First-principles data

* InGaZnO4 (space group P2/m, #10), Mg(Zn), Ga and Zn ordered in rows, charge 0, atom: Zn with 5 O at 1.97 to 2.36 Å, 3.2 Å from the defect: r²SCAN ΔSCF (remark: such values missed their lab check, which had only other elements) change in zinc 2p binding energy from its perfect-crystal value 0.05 eV, initial-state term of ΔEB(Zn 2p) (defective minus perfect crystal) 0.05 eV, core-hole screening component of the zinc 2p XPS chemical shift vs. the defect-free crystal 0.00 eV